DFT results

OFR2 predicts that ScGa3N2As2 (Cm, no. 8) (at 3 GPa) has a D(E) averaged from about 0.2 eV below to about 0.2 eV above E_F of 0.077 states/eV per atom.